Calculated properties

cubic Al2Pt (space group #225), dissolved Li, chemical potentials bounded by the elemental phases or spontaneous vacancy formation, competing compounds not considered; r2SCAN (remark: this method missed its lab check); equilibrium Ea for Al-vacancy-assisted diffusion from the ground-state site, Pt-rich 2.00 eV; Q (V_Al mechanism, equilibrium, Al-rich, from the most stable site) 3.52 eV
cubic Al3Sc (space group #221), dissolved Sb, chemical potentials bounded by the elemental phases or spontaneous vacancy formation, competing compounds not considered; optB86b-vdW on r²SCAN geometries (remark: the same calculation in r2SCAN missed its lab check); Q (V_Al mechanism, equilibrium, Al-rich, from the most stable site) 2.07 eV; equilibrium Ea for Al-vacancy-assisted diffusion from the ground-state site, Sc-rich 1.43 eV
cubic AlSc (space group #221), dissolved Ru, chemical potentials bounded by the elemental phases or spontaneous vacancy formation, competing compounds not considered; optB86b-vdW on r²SCAN geometries (remark: the same calculation in r2SCAN missed its lab check; this route is in doubt); equilibrium Ea for Al-vacancy-assisted diffusion from the ground-state site, Sc-rich 2.99 eV; Q (V_Al mechanism, equilibrium, Al-rich, from the most stable site) 3.94 eV
tetragonal Al3Nb (space group #139), dissolved Bi, chemical potentials bounded by the elemental phases or spontaneous vacancy formation, competing compounds not considered; PBEsol on r²SCAN geometries (remark: the same calculation in r2SCAN missed its lab check); equilibrium Ea for Al-vacancy-assisted diffusion from the ground-state site, Nb-rich 1.94 eV; Q (V_Al mechanism, equilibrium, Al-rich, from the most stable site) 2.50 eV
tetragonal Al3Ti (space group #139), dissolved Y, chemical potentials bounded by the elemental phases or spontaneous vacancy formation, competing compounds not considered; r2SCAN (remark: this method missed its lab check); equilibrium Ea for Al-vacancy-assisted diffusion from the ground-state site, Ti-rich 3.11 eV; Q (V_Al mechanism, equilibrium, Al-rich, from the most stable site) 5.70 eV
cubic AlRu (space group #221), dissolved Sb, chemical potentials bounded by the elemental phases or spontaneous vacancy formation, competing compounds not considered; r2SCAN (remark: this method missed its lab check; this route is in doubt); equilibrium Ea for Al-vacancy-assisted diffusion from the ground-state site, Ru-rich 5.68 eV; Q (V_Al mechanism, equilibrium, Al-rich, from the most stable site) 8.06 eV
trigonal Al3Ni2 (space group #164), dissolved Fe, chemical potentials bounded by the elemental phases or spontaneous vacancy formation, competing compounds not considered; RPBE on r²SCAN geometries (remark: the same calculation in r2SCAN missed its lab check); equilibrium Ea for Al-vacancy-assisted diffusion from the ground-state site, Ni-rich 2.58 eV; Q (V_Al mechanism, equilibrium, Al-rich, from the most stable site) 5.55 eV
cubic AlRh (space group #221), dissolved Bi, chemical potentials bounded by the elemental phases or spontaneous vacancy formation, competing compounds not considered; PBEsol on r²SCAN geometries (remark: the same calculation in r2SCAN missed its lab check; this route is in doubt); equilibrium Ea for Al-vacancy-assisted diffusion from the ground-state site, Rh-rich 1.46 eV; Q (V_Al mechanism, equilibrium, Al-rich, from the most stable site) 3.63 eV